Calculated properties

Task: estimate the r2SCAN+rVV10 result for aniline adsorbed on bare Ge(111), with adatoms and rest atoms (2×2) (non-dissociative adsorption, θ = 0.60 nm⁻²) (remark: a bond of the surface opens).
Answer: energy cost of deforming the surface to its adsorbed geometry 0.75 eV, molecular deformation energy on adsorption 0.06 eV, adsorbate-slab interaction energy, excluding deformation energies -1.67 eV and non-local dispersion part of the adsorption energy -0.39 eV